Simulation summary

Crystal	Symmetry	Theory	Result
copper zinc aluminum sulfide (CuZn2AlS4)	I-42m, #121	r²SCAN	square root of the c-axis mean-square displacement (MSD) of S at 298 K 0.088 Å; r.m.s. amplitude of thermal vibration of S transverse to the c-axis at T = 298 K 0.088 Å
cubic perovskite KUO3	-	r2SCAN+U and HSE06	high-frequency dielectric constant 4.12; ε_ionic 13.4; RI 2.03; birefringence 0.000; normal-incidence reflectance below the band gap 0.115; electronic dipole polarizability 9.72 Å³ per formula unit